{"formula": "C_O with added H near the a-Al₂O₃/a-InGaZnO₄ interface", "case": "in the amorphous InGaZnO₄, 3.5 Å away from interface 2", "xc": "DFT (r2SCAN)", "remark": "one site in one model; shallow levels aren't counted; the passivant doesn't stay bonded at the defect; includes a wider rearrangement of the stack", "stable charge state q at EF = EV (amorphous InGaZnO₄) [e]": 7, "q at EF = E_CBM of amorphous InGaZnO₄ [e]": 5}
{"formula": "W on Ga's site near the interface of amorphous HfO2 on amorphous InGaZnO4", "case": "2.8 Å into the amorphous InGaZnO4 from interface 1", "xc": "HISS", "remark": "one site in one model; shallow levels aren't counted; a lower state of another sort isn't counted", "stable charge state q at EF = EV (amorphous InGaZnO₄) [e]": 3, "q at EF = E_CBM of amorphous InGaZnO₄ [e]": 1}
{"formula": "In on Si's site near the interface of amorphous SiO2 on amorphous InGaZnO4", "case": "2.1 Å into the amorphous SiO2 from interface 1, at a site bonded to 4 O", "xc": "DFT (r2SCAN)", "remark": "one site in one model; shallow levels aren't counted; includes a wider rearrangement of the stack; its depth differs with its charge", "stable charge state q at EF = EV (amorphous InGaZnO₄) [e]": 1, "q at EF = E_CBM of amorphous InGaZnO₄ [e]": -1}